| Crystal | Space group | Case | Theory | Remark | Result |
|---|---|---|---|---|---|
| Ga2VO4(AsO4) | Amm2 | v_O^{0} defect, under oxygen-rich conditions | r2SCAN | - | formation enthalpy 2.15 eV |
| Bi4Si3O12 | I-43d | - | r²SCAN, with faces that a learned potential relaxed and DFT didn't | - | formation energy of a 5 nm nanoparticle from MLIP-relaxed slabs (no DFT relaxation) -2.066 eV per atom |
| BaCuAuO4 | C2/c | - | HSE06 | - | theoretical minimum direct band gap 2.40 eV; theoretical band gap with SOC 2.23 eV; ρ_calc 7.71 g/cc; energy relative to competing phases 43 meV atom⁻¹ |
| kotoite (Mg3(BO3)2) | - | (0 1 1) facet | r²SCAN+rVV10 | - | valence band maximum below the vacuum level 6.64 eV |
| LiIn2AsTe2 | P-4m2 | - | r²SCAN+rVV10 | - | net magnetization 0.00 μ_B/atom |
| Sr2FeScO5 | Pmc21 | - | r²SCAN+U | - | atomic volume 14.5 Å3/atom |
| (0 0 1) NiPSe surface | Pbca | spin-restricted | r2SCAN | - | E_surf 0.21 J/m2 |
| MoIr2 | Pnma | - | r2SCAN | - | net magnetization 0.00 μ_B/atom |
| GdY17Ga6O36 | Cm | - | PBE0 | - | theoretical band gap 6.18 eV |
| Li2SrBr4 | P-1 | - | HSE06 | - | theoretical band gap 5.74 eV |
| Mo5ReSbTe7 | P1 | - | r2SCAN | - | ΔH_f -0.22 eV per atom |
| GeSiS4 | I-4 | (100) surface | r2SCAN | - | valence band maximum below the vacuum level 6.31 eV |
| K3Sc4Zr8O8N8 | R3m | - | r2SCAN | - | ΔH_f -2.52 eV per atom |
| BeAl2SiP4 | Pc | - | HSE06 | - | net magnetization 0.00 μ_B/atom |
| RhSnSb | F-43m | interstitial H | r2SCAN | - | binding energy of an extra hydrogen atom to the host lattice -0.87 eV; ΔV_rel(H_i) 6.5 Å³; change in total magnetic moment of the cell on adding one H atom 0.00 μB |
| Nb2WSe2S4 | Cm | - | optB86b-vdW | - | theoretical band gap 0.00 eV |
| (1 0 0) ZnSi2N2 surface | Cmc21 | - | r2SCAN | - | vacuum work function 3.95 eV |
| SmNi2As2 | P4/nmm | - | r2SCAN | another defect is cheaper | minimum site-exchange energy of two unlike atoms 2.71 eV |
| BaPt50 | I4/m | - | r2SCAN | the magnetic order is undecided | net magnetization 0.24 μ_B/atom |
| PbSm2ZrO7 | Ama2 | V_O^{0} defect, under oxygen-rich conditions | r2SCAN | - | formation enthalpy 2.32 eV |
| HfNi6Pd4ZnAl8 | I-4 | - | r2SCAN | - | net magnetization 0.00 μ_B/atom |
| (0 0 1) In(OH)2F surface | P21 | - | r²SCAN+rVV10 | - | semilocal ionisation potential IP = E_vac − E_V 9.16 eV; CBM depth below vacuum (semi-local functional) 5.90 eV |
| Zr2SeS | P42/mmc | no spin | r2SCAN | - | atomic volume 19.3 Å3/atom |
| ScTa28Sb4Se4 | P-42m | - | r2SCAN | - | average surface energy of the equilibrium crystal shape 0.88 J/m2; area fraction of the dominant facet family in the Wulff shape 65 %; flatness of the Wulff construction 3.89; elongation of the Wulff shape 1; Wadell sphericity of the Wulff polyhedron 0.68; E_form (5 nm NP) -0.049 eV per atom |